Computed values

When Cd₅S₄Te [I-4m2] is calculated with HISS, the atomic volume is 26.8 Å³ per atom.
When CuGe₂As₃ [Imm2] is calculated with r²SCAN+SOC (remark: doubtful: it includes the strain energy of another functional's geometry), the formation energy from the elements is -0.07 eV atom⁻¹.
When ScSbSeTe₂ [C2/m] is calculated with optB88-vdW (remark: doubtful: it includes the strain energy of another functional's geometry), the formation energy from the elements is -0.83 eV atom⁻¹.
We ran MS2 on NbWSeTe₃ [P3m1] (remark: doubtful: it includes the strain energy of another functional's geometry) and found that its formation energy from the elements is -0.41 eV atom⁻¹.